Formula & Space group & System & Method & Result \\
\hline
B4FePd3 & Cm & - & MACE-MPA-0 (machine-learned potential) & bulk modulus B 193 GPa \\
NbO5Ta & I4mm & at 8 GPa & PBE & effective mass of electrons 0.39 m_0 \\
CuNb2Ru & P4/mmm & - & rev-vdW-DF2 & mean density of states in a window of roughly ±0.2 eV centred on EF 0.822 states/eV per atom; average Fermi velocity 3.191 10⁵ m/s \\
CoLi3Mn2O6 & P1 & - & PBE+U & atomic volume 9.2 Å³/atom \\